Simulation summary

Q: What does harmonic transition-state theory on optB88-vdW//rev-vdW-DF2 give for the reaction Ru(dmbd)(CO)3* → Ru(dmbd)(CO)2* + CO* on Ru(10-15) precovered with 1.2 dmbd per nm² (1.69 nm² cell, dmbd: 2,3-dimethylbutadiene) (remark: the same calculation in rev-vdW-DF2 missed its lab check on clean surfaces' barriers; an adsorbed state may be short-lived; only an estimate, as no saddle converged; may be too fast, as any rise to the separated fragments isn't counted)?
A: The log10 of the forward rate constant in s⁻¹ at 200 °C is 8.5, the log10 of the forward rate constant in s⁻¹ at 300 °C is 9.0 and the log10 of the forward rate constant in s⁻¹ at 400 °C is 9.4.

Q: What does harmonic transition-state theory on RPBE//rev-vdW-DF2 give for the elementary step HCOOH* → CHOH* + O* on EtCp-covered Rh(111) (1.9 EtCp nm⁻²) (supercell area of 1.57 nm²) (remark: the reactant is unbound in this method, so this means little)?
A: The log10 of the forward rate constant in s⁻¹ at 200 °C is 4.7, the log10 of the forward rate constant in s⁻¹ at 300 °C is 6.1 and the log10 of the forward rate constant in s⁻¹ at 400 °C is 7.0.

Q: What does harmonic transition-state theory on RPBE//rev-vdW-DF2 give for Ir(CH2CHCH2)(ads) → Ir(ads) + CH2CHCH2(ads) on IrSi(011) (b < a < c), Si termination, Si precoverage 15.3 nm⁻² (supercell area of 1.57 nm²) (remark: the surface itself rearranges; an adsorbed state may be short-lived; the layer is metastable; no saddle was found on the path)?
A: The log10 of the forward rate constant in s⁻¹ at 200 °C is 7.9, the log10 of the forward rate constant in s⁻¹ at 300 °C is 8.8, the log10 of the forward rate constant in s⁻¹ at 400 °C is 9.4 and the common logarithm of the rate constant of the back reaction in s⁻¹ per site, at 300 °C and unit coverages is 13.1.

Task: estimate the harmonic transition-state theory on rev-vdW-DF2 result for the reaction MoOCl3* → MoCl3* + O* on Mo(110) precovered with 7.1 CH3 per nm² (1.12 nm² cell) (remark: this method missed its lab check on clean surfaces' barriers; the layer rearranges into a higher form than its reference, and a lower one may exist; the saddle has no imaginary mode on a rigid slab; may be too fast, as any rise to the separated fragments isn't counted; further bonds break past the saddle).
Answer: log10 of the forward rate constant in s⁻¹ at 200 °C 6.8, log10 of the forward rate constant in s⁻¹ at 300 °C 7.8 and log10 of the forward rate constant in s⁻¹ at 400 °C 8.5

Task: estimate the harmonic transition-state theory on rev-vdW-DF2 result for the reaction Cu(dmap)2* → Cu(CH3N(CH3)CH2C(CH3)O)(dmap)* + H* on Al-terminated θ-CuAl2(001) precovered with 5.5 C2H5 per nm² (1.83 nm² cell, dmap: 1-dimethylamino-2-propoxide) (remark: this method missed its lab check on clean surfaces' barriers; the surface itself rearranges; the layer rearranges into a higher form than its reference, and a lower one may exist; an adsorbed state may be short-lived; it may split as it lands; may be too fast, as any rise to the separated fragments isn't counted).
Answer: log10 of the forward rate constant in s⁻¹ at 200 °C -7.4, log10 of the forward rate constant in s⁻¹ at 300 °C -3.7 and log10 of the forward rate constant in s⁻¹ at 400 °C -1.1

Task: estimate the harmonic transition-state theory on rev-vdW-DF2 result for the elementary step SiCl2CH3* → SiClCH3* + Cl* on the Si-terminated (210) surface of HfSi (cell with b < c < a) (remark: this method missed its lab check on barriers).
Answer: log10 of the forward rate constant in s⁻¹ at 200 °C 12.1, log10 of the forward rate constant in s⁻¹ at 300 °C 12.3, log10 of the forward rate constant in s⁻¹ at 400 °C 12.4 and common logarithm of the rate constant of the back reaction in s⁻¹ per site, at 300 °C and unit coverages 9.9

Task: estimate the harmonic transition-state theory on optB88-vdW//rev-vdW-DF2 result for the reaction Ni(Me-amd)2* → Ni(CH3NC(CH3)NCH2)(Me-amd)* + H* on Ni/Si-terminated NiSi(111) precovered with 7.8 Ni per nm² (1.54 nm² cell, Me-amd: N,N'-dimethylacetamidinate) (remark: the same calculation in rev-vdW-DF2 missed its lab check on clean surfaces' barriers; the surface itself rearranges; may be too fast, as any rise to the separated fragments isn't counted).
Answer: log10 of the forward rate constant in s⁻¹ at 200 °C 2.3, log10 of the forward rate constant in s⁻¹ at 300 °C 3.8, log10 of the forward rate constant in s⁻¹ at 400 °C 4.9 and common logarithm of the reaction probability per molecule striking the surface from the gas at 300 °C 0.0

Q: What does harmonic transition-state theory on optB88-vdW//rev-vdW-DF2 give for the dissociation of adsorbed SiH3Cl into adsorbed SiH2Cl and H on the Si-terminated C54-TiSi2(111) surface precovered with 1.7 C6H6/nm² (supercell area of 1.82 nm²) (remark: the same calculation in rev-vdW-DF2 missed its lab check on clean surfaces' barriers; a pose with a barely broken bond is lower; an adsorbed state may be short-lived)?
A: The log10 of the forward rate constant in s⁻¹ at 200 °C is 12.8, the log10 of the forward rate constant in s⁻¹ at 300 °C is 12.8 and the log10 of the forward rate constant in s⁻¹ at 400 °C is 12.8.

Task: estimate the harmonic transition-state theory on optB88-vdW//rev-vdW-DF2 result for the reaction AlH3(N(CH3)3)* → AlH2(N(CH3)3)* + H* on Al/Ni-terminated NiAl(110) precovered with 0.6 iPr-amd per nm² (1.64 nm² cell, iPr-amd: N,N'-diisopropylacetamidinate) (remark: the same calculation in rev-vdW-DF2 missed its lab check on clean surfaces' barriers; may be too fast, as any rise to the separated fragments isn't counted).
Answer: log10 of the forward rate constant in s⁻¹ at 200 °C 12.4, log10 of the forward rate constant in s⁻¹ at 300 °C 12.5, log10 of the forward rate constant in s⁻¹ at 400 °C 12.6 and log10 of the unblocked reaction probability per gas-surface encounter at 300 °C (no blocking by the layer) 0.0

Task: estimate the harmonic transition-state theory on rev-vdW-DF2 result for the reaction Ru(dmbd)(CO)3* → Ru(dmbd)(CO)2* + CO* on Al-terminated RuAl(100) precovered with 22.3 Ru per nm² (1.61 nm² cell, dmbd: 2,3-dimethylbutadiene) (remark: this method missed its lab check on clean surfaces' barriers; an adsorbed state may be short-lived; it may split as it lands; the search may have missed a lower arrangement of the layer; may be too fast, as any rise to the separated fragments isn't counted).
Answer: log10 of the forward rate constant in s⁻¹ at 200 °C 11.2, log10 of the forward rate constant in s⁻¹ at 300 °C 11.6 and log10 of the forward rate constant in s⁻¹ at 400 °C 11.8

Task: estimate the harmonic transition-state theory on rev-vdW-DF2 result for H abstraction from SiH4* forming SiH3* and H* on Ir(111) functionalized with 1.9 acac per nm² (1.61 nm² cell, acac: acetylacetonate) (remark: this method missed its lab check on clean surfaces' barriers; an adsorbed state may be short-lived; it may split as it lands; the path may rise further; only an estimate, as no saddle converged).
Answer: log10 of the forward rate constant in s⁻¹ at 200 °C 9.2, log10 of the forward rate constant in s⁻¹ at 300 °C 9.6 and log10 of the forward rate constant in s⁻¹ at 400 °C 9.9

Task: estimate the harmonic transition-state theory on optB88-vdW//rev-vdW-DF2 result for the reaction SiI2CH3* → SiICH3* + I* on Mo/Si-terminated tetragonal MoSi2(110) (remark: the same calculation in rev-vdW-DF2 missed its lab check on barriers; further bonds break past the saddle).
Answer: log10 of the forward rate constant in s⁻¹ at 200 °C 11.5, log10 of the forward rate constant in s⁻¹ at 300 °C 11.7, log10 of the forward rate constant in s⁻¹ at 400 °C 11.9 and common logarithm of the rate constant of the back reaction in s⁻¹ per site, at 300 °C and unit coverages 12.9